First-principles data

ScCoSi (P4/nmm), on the lattice of LuCoSi by MS0 -> density of states within about 0.2 eV of the Fermi level 0.419 states/eV per atom
LaGdCo6B4 (P6/mmm, no. 191) by MACE-MPA-0 (machine-learned potential) -> bulk modulus 199 GPa
FeNiCo2Ge8 (Immm) by DFT-HSE06 -> density of states within about 0.4 eV of the Fermi level 0.258 states/eV per atom, shear modulus (Hill average) 52.56 GPa, Young's modulus (Hill average) 137.7 GPa, highest zone-centre vibration of the computed cell 378.8 cm⁻¹, Poisson's ratio (Hill average) 0.310, longitudinal speed of sound in a polycrystal 5.282 km/s
Sc2ZnGeO6 (R3, no. 146), +1.8% [11-20]/[1-100] shear strain by DFT-r2SCAN (remark: without LO-TO splitting) -> highest zone-center phonon 671 cm-1
Ba2CaAu (P4/mmm, no. 123) by PET-MAD-S 1.6 (machine-learned potential) -> lowest optical phonon at the zone centre (negative if imaginary) 48.45 cm⁻¹
Ba4MgS5 (R-3m, no. 166) by DFT-HSE06 -> calculated band gap 2.95 eV
Sr4SeTeS2 (Cmmm, no. 65) by DFT-PBEsol -> mean electronic relative permittivity 5.379, long-wavelength refractive index (mean over directions) 2.319
AuPbAs (P3m1, no. 156), using the AuSnAs cell parameters by r2SCAN+rVV10 -> density of states within about 0.2 eV of the Fermi level 0.440 states/eV per atom, mean Fermi velocity 10.22 10⁵ m/s
V5MoN6 (P-62m) by BEEF-vdW -> calculated band gap 0.00 eV
ScAgTe2 (P3m1, no. 156) by DFT-PBEsol (remark: without LO-TO splitting) -> highest zone-center phonon 220 cm-1
ScAu4 (I4/m, no. 87), ε_[110] = +2.4%, uniaxial by DFT-r2SCAN -> lattice constant c 3.996 Å, density 15.52 g/cm³, mean distance to the nearest neighbour 2.877 Å, shortest distance from Au to its first shell of neighbours 2.869 Å, longest distance from Au to its first shell of neighbours 3.082 Å, mean transverse strain -0.853 %
GeSi2C3 (P3m1, no. 156) by DFT-PBEsol -> calculated smallest direct gap 2.951 eV
SrZrO2Te (P4mm, no. 99) by DFT-PBEsol -> volume 21.0 Å³/atom
Ge2S3Se (Pm, no. 6), (100) plane strained biaxially by -1% by r2SCAN+rVV10 -> lattice constant a 6.016 Å, lattice constant b 3.428 Å, lattice constant c 5.923 Å, density 4.356 g/cm³, mean distance to the nearest neighbour 2.415 Å, shortest distance from Ge to its first shell of neighbours 2.386 Å
Y2InN (P63/mmc, no. 194) by DFT-r2SCAN -> resistivity from phonons at 300 K (in the basal plane) 37.19 μΩ cm, resistivity from phonons at 300 K (along c) 188.0 μΩ cm, electron-phonon coupling constant λ 0.758, electrons' mean free path at 300 K 3.496 nm
SrAg2PbCl6 (R-3, no. 148) by SCAN+rVV10 -> volume 28.3 Å³/atom